{"formula": "rock-salt Al0.67Sc0.33N co-doped with 2.08 at.% Zn and 2.08 at.% Si (cation basis)", "case": "zero pressure, one Al30Sc16SiZnN48 SQS", "xc": "DFT-LDA", "remark": "the same calculation in HSE06 missed its lab check", "calculated band gap (counting any defect levels) [eV]": 1.19}
{"formula": "wurtzite AlN with Sr on 12.5% of the cation sites and Sn on 12.5% of the cation sites", "case": "stress-free, one quasi-random Al36Sr6Sn6N48 cell", "xc": "HSE06 on r²SCAN+rVV10 geometries", "remark": "this method missed its lab check", "calculated band gap (counting any defect levels) [eV]": 1.91}
{"formula": "α-PbO2 form of TiO2 co-doped on the Ti sublattice with 1 Zn and 1 W per 16 formula units", "case": "space group P1, fully optimized lattice, most stable atomic arrangement found", "xc": "HSE06 on r²SCAN+rVV10 geometries", "remark": "not checked against measurements; the α-PbO2-type cell's phonons weren't tested", "calculated band gap [eV]": 4.00}
{"formula": "HfO2 in the tetragonal P42/nmc structure with Lu replacing 6.25% of the cations, charge-balanced by vacancies on 1.56% of the O sites", "case": "in-plane lattice fixed to the polar phase's (001) plane at +2% biaxial strain, most stable orientation of this phase, one Hf30Lu2O63 special quasirandom structure", "xc": "r2SCAN meta-GGA", "remark": "not checked against measurements; the tetragonal cell is distorted, and is tetragonal only on average", "calculated band gap (counting any defect levels) [eV]": 4.94}
{"formula": "polar orthorhombic Hf0.5Zr0.5O2 (space group 29) with a cation-site Ce fraction of 12.5%", "case": "(001)-oriented film at +2% biaxial strain, single Hf14Zr14Ce4O64 special quasirandom structure, lowest unconstrained polarization-switching path found for 32 formula units", "xc": "HSE06 on r²SCAN+rVV10 geometries", "calculated band gap (at the transition state) [eV]": 3.83}
{"formula": "La-doped zinc-blende ZnO (12.5% of cation sites) with 6.25% compensating cation vacancies", "case": "zero pressure, one Zn39La6O48 SQS", "xc": "HSE06 on r²SCAN+rVV10 geometries", "remark": "this method missed its lab check", "calculated band gap (counting any defect levels) [eV]": 2.93}
{"formula": "wurtzite-type ZnO with sodium substituted on 16.7% and yttrium on 16.7% of the cation sites", "case": "zero pressure, one Zn32Na8Y8O48 SQS", "xc": "r2SCAN meta-GGA", "remark": "the same calculation in HSE06 missed its lab check", "calculated band gap (counting any defect levels) [eV]": 1.50}
{"formula": "5-layer MoSe2 in AbA BcB CaC BcB AbA stacking", "case": "stacking sequence read from the bottom up, capital letters denote anions", "xc": "rev-vdW-DF2 with spin-orbit coupling", "remark": "not checked against measurements", "calculated band gap [eV]": 0.88}
{"formula": "Sc,Mo co-doped antipolar orthorhombic Pbca Hf0.5Zr0.5O2 with 12.5% Sc and 6.25% Mo on the cation sites", "case": "zero pressure, one Hf13Zr13Sc4Mo2O64 SQS", "xc": "r²SCAN+rVV10", "remark": "not checked against measurements", "calculated band gap (counting any defect levels) [eV]": 2.06}
{"formula": "Ti-doped monoclinic Hf0.5Zr0.5O2 (P21/c) with 12.5% of cation sites substituted", "case": "in-plane lattice fixed to the polar phase's (111) plane at -2% biaxial strain, most stable orientation of this phase, one Hf14Zr14Ti4O64 special quasirandom structure", "xc": "DFT-LDA", "remark": "not checked against measurements; the monoclinic phase is strongly distorted", "calculated band gap (counting any defect levels) [eV]": 3.14}
{"formula": "polar orthorhombic (Pca21) HfO2 with Gd on 6.25% of the cation sites and compensating vacancies on 1.56% of the O sites", "case": "clamped to the polar phase's (001) plane at +3% biaxial strain, in its own lowest orientation, one quasi-random Hf30Gd2O63 cell", "xc": "HSE06 on r²SCAN+rVV10 geometries", "remark": "not checked against measurements; 4f levels left out", "calculated band gap (counting any defect levels) [eV]": 5.04}
{"formula": "wurtzite-type AlN with zinc substituted on 16.7% and titanium on 16.7% of the cation sites", "case": "(0001) film with εxx = εyy = +3% in the film plane, one Al32Zn8Ti8N48 SQS supercell, all dipoles reversed together via the layered hexagonal structure", "xc": "HSE06 on r²SCAN+rVV10 geometries", "calculated band gap (at the transition state) [eV]": 1.25}
{"formula": "polar orthorhombic (Pca21) HfO2 with C on 1.56% of the anion sites and compensating vacancies on 1.56% of the O sites", "case": "stress-free, Hf32CO62 cell", "xc": "DFT (PBEsol)", "remark": "not checked against measurements", "calculated band gap (counting any defect levels) [eV]": 2.65}
{"formula": "Y-doped antipolar orthorhombic Pbca HfO2 with 6.25% Y on the cation sites and 1.56% charge-compensating O vacancies on the O sites", "case": "in-plane lattice fixed to the polar phase's (111) plane at -1% biaxial strain, most stable orientation of this phase, one Hf30Y2O63 special quasirandom structure", "xc": "HSE06 on r²SCAN+rVV10 geometries", "remark": "not checked against measurements", "calculated band gap (counting any defect levels) [eV]": 5.49}
{"formula": "Y- and W-codoped o-Hf0.5Zr0.5O2 (Pca2₁), Y at 6.25% and W at 3.12% of the cation sublattice", "case": "zero pressure, one Zr15Hf14Y2WO64 SQS", "xc": "HSE06 hybrid DFT", "remark": "not checked against measurements", "calculated band gap (counting any defect levels) [eV]": 4.14}
{"formula": "wurtzite ZnO with S on 2.08% of the anion sites", "case": "stress-free, Zn48O47S cell, uniform polarization reversal through the layered hexagonal structure", "xc": "HSE06 on r²SCAN+rVV10 geometries", "calculated band gap (at the transition state) [eV]": 2.43}
{"formula": "layered hexagonal (held flat) GaN with Sr on 8.33% of the cation sites and Hf on 8.33% of the cation sites", "case": "stress-free, one quasi-random Ga40Sr4Hf4N48 cell", "xc": "DFT-LDA", "remark": "the same calculation in HSE06 missed its lab check", "calculated band gap (counting any defect levels) [eV]": 1.28}
{"formula": "Sc,P co-doped antipolar orthorhombic Pbca Hf0.5Zr0.5O2 with 6.25% Sc and 6.25% P on the cation sites", "case": "zero pressure, one Hf14Zr14Sc2P2O64 SQS", "xc": "r2SCAN meta-GGA", "remark": "not checked against measurements", "calculated band gap (counting any defect levels) [eV]": 3.98}
{"formula": "Ga- and P-codoped o-Hf0.5Zr0.5O2 (Pca2₁), Ga at 3.12% and P at 3.12% of the cation sublattice", "case": "zero pressure, one Hf15Zr15GaPO64 SQS", "xc": "HSE06 on r²SCAN+rVV10 geometries", "remark": "not checked against measurements", "calculated band gap (counting any defect levels) [eV]": 5.53}
{"formula": "CuInP2S6-type monolayer of AgGaP2Se6", "case": "after relaxation of an initially polar structure", "xc": "HSE06 on r²SCAN+rVV10 geometries", "remark": "not checked against measurements; it has no polar well", "calculated band gap [eV]": 1.84}
{"formula": "wurtzite Al0.67Sc0.33N with Hf on 4.17% of the cation sites and C on 4.17% of the anion sites", "case": "stress-free, one quasi-random Al30Sc16Hf2C2N46 cell, lowest unconstrained path found for polarization reversal in 48 formula units", "xc": "HSE06 on r²SCAN+rVV10 geometries", "calculated band gap (at the transition state) [eV]": 2.77}
{"formula": "Se-substituted polar orthorhombic HfO2 (Pca2_1) with Se on 1.56% of the anion sites", "case": "mechanically free, Hf32O63Se cell, lowest of the unconstrained pathways found for reversing the polarization of 32 formula units", "xc": "HSE06 on r²SCAN+rVV10 geometries", "calculated band gap (at the transition state) [eV]": 4.55}
{"formula": "Zn+W co-substituted Hf0.5Zr0.5O2 with the tetragonal P42/nmc structure (cation-site fractions: 6.25% Zn, 6.25% W)", "case": "zero pressure, one Hf14Zr14Zn2W2O64 SQS", "xc": "HSE06 on r²SCAN+rVV10 geometries", "remark": "not checked against measurements", "calculated band gap (counting any defect levels) [eV]": 4.29}
{"formula": "Sr-doped antipolar orthorhombic Pbca HfO2 with 6.25% Sr on the cation sites and 3.12% charge-compensating O vacancies on the O sites", "case": "in-plane lattice fixed to the polar phase's (001) plane at 0% biaxial strain, most stable orientation of this phase, one Hf30Sr2O62 special quasirandom structure", "xc": "HSE06 on r²SCAN+rVV10 geometries", "remark": "not checked against measurements", "calculated band gap (counting any defect levels) [eV]": 5.78}